Computed values

At the HSE06 level, Y3Zn2Si (P4/mmm) (on the lattice of Y3Zn2Ga) shows an electronic density of states near the Fermi level (within about 0.2 eV) of 0.433 states/eV per atom.

According to BLYP, VWSi2C4 (P3m1) (at the lattice parameters of HfWSi2C4) has an electronic density of states near the Fermi level (within about 0.2 eV) of 0.512 states/eV per atom.

According to vdW-DF2, B2 YCd has an electronic density of states near the Fermi level (within about 0.2 eV) of 1.281 states/eV per atom and an average electron speed at the Fermi level of 2.797 10⁵ m/s.

According to r2SCAN, SrCaZnGa (Amm2) has an electronic density of states near the Fermi level (within about 0.2 eV) of 0.700 states/eV per atom, an average electron speed at the Fermi level of 3.945 10⁵ m/s, an unscreened plasma energy averaged over polarisation directions of 3.378 eV and a direction-averaged resistivity scaling figure of merit (ρ0λ) of 20.02 10⁻¹⁶ Ω m².